Computed values

According to HSE06, trigonal Ge₂SrTe₃ (P-3m1, trigonal) has a density of 5.649 g/cm³, a mean distance to the nearest neighbour of 3.073 Å, a lattice constant a of 4.375 Å, a lattice constant c of 10.92 Å and a mean distance from the Ge site to its 6 nearest neighbours of 3.028 Å.